NiV2O6 (space group Amm2), N substituting for O (2-fold site), 4.17% N; HSE06 hybrid DFT (remark: doubtful); calculated widest DOS gap near the Fermi level EF: 1.591 eV
double perovskite Sr₂YTaO₆, (010) face, 8.8 Å thick; DFT-LDA; electron affinity χ: 2.17 eV
Sc₂Zn₂O₅ (space group P3̄m1); GGA-PBEsol; calculated Eg (direct): 2.639 eV
Hg₂SnSiAs₄ (space group I4̄), Tl substituting for Hg (site 2 of 2), sublattice concentration 1/8; vdW-DF3-opt1 (remark: doubtful: it includes the strain energy of another functional's geometry); ΔE_sub: 0.30 eV
ScInSnF6 (space group P3); rVV10; K0: 20 GPa
InGaB₂P₄ (space group Amm2), neutral Ga interstitial, 32-atom simulation cell; GGA-PBEsol; density of electronic states g(E) within roughly 0.4 eV on either side of the Fermi level: 0.139 states/eV per atom
AgSbS2 (space group P2/c), (100) surface, 9.8 Å film; GGA-PBEsol; electron affinity χ: 4.42 eV
Ga₂AsBi (space group I4̄2d), (110) face, 14.9 Å thick; r2SCAN meta-GGA; calculated electronic band gap: 0.50 eV
Ta₄MoSi₃C₈ (space group P3m1), N substituting for C (site 4 of 8), sublattice concentration 1/24; HSE12s; density of electronic states g(E) within roughly 0.4 eV on either side of the Fermi level: 0.360 states/eV per atom
Nb₅Ga₄ (space group P6₃/mcm), In substituting for Ga (9-fold site), sublattice concentration 1/16; GGA-PBEsol; density of electronic states g(E) within roughly 0.4 eV on either side of the Fermi level: 0.503 states/eV per atom
Ba2SiO2S2 (space group P21/m), (010) surface, 6.1 Å film; MACE-MPA-0+D3(BJ) (machine-learned potential); surface energy γ: 0.60 J/m²
Cs₂IrClBr₅ (space group I4mm), (100) face, 7.4 Å thick; r2SCAN meta-GGA; net spin moment: 0.11 μB/atom
In₅AlN₂As₄ (space group P3m1), neutral In vacancy defect (site 4 of 5), 36-atom simulation cell; DFT-LDA; density of electronic states g(E) within roughly 0.4 eV on either side of the Fermi level: 0.233 states/eV per atom
RhNi (space group I4₁/amd), (100) face, 5.4 Å thick; HSE06 hybrid DFT (remark: doubtful: it includes the strain energy of another functional's geometry); surface energy γ: 1.25 J/m²
TaVSe5 (space group Pmn21); r²SCAN+rVV10 (remark: doubtful: it includes the strain energy of another functional's geometry); excess enthalpy over a mechanical mixture of Pmmn V₂Se₅ and Pmmn Ta₂Se₅: 6.181 meV/atom
PtAuAgZn (space group P4mm); GGA-PBEsol; density of electronic states g(E) within roughly 0.4 eV on either side of the Fermi level: 0.282 states/eV per atom
BaSrPd₂Pb₆ (space group Amm2); r2SCAN meta-GGA; density of electronic states g(E) within roughly 0.4 eV on either side of the Fermi level: 0.373 states/eV per atom; excess enthalpy over a mechanical mixture of I4mm SrPdPb₃ and I4mm BaPdPb₃: 0.400 meV/atom
Fr₂ScInCl₆ (space group Fm3̄m); r2SCAN meta-GGA; calculated Eg (direct): 2.881 eV
Sc₃Cu₂Zn (space group P3̄m1), neutral Zn vacancy defect, 36-atom cell, μi = μi(pure element); r2SCAN meta-GGA; energy of formation: 1.44 eV
Mn2PtNi9 (space group Cmmm), neutral Ni vacancy (site 4 of 4), 24-atom cell; HSE06 hybrid DFT; total spin magnetic moment of the cell: 29.14 Bohr magnetons; largest single-site spin moment (m_max): 3.950 Bohr magnetons
Hg₄ZnSe₂Te₃ (space group Imm2); PET-MAD-S 1.6 (machine-learned potential) (remark: without LO-TO splitting); highest Γ-point phonon frequency: 183 cm-1
RhBr3 (space group C2/m), sheet, 4 layers; HSE06+D3; electron affinity χ: 4.36 eV
MgTiCu₄ (space group P4/mmm), neutral Ti-on-Mg antisite defect, 24-atom simulation cell; BLYP; density of electronic states g(E) within roughly 0.4 eV on either side of the Fermi level: 0.590 states/eV per atom; near-EF spin polarization: 7.64 %; largest single-site spin moment (m_max): 0.391 Bohr magnetons
YGeS (space group I4/mmm); GGA-PBEsol; E_f: -1.44 eV/atom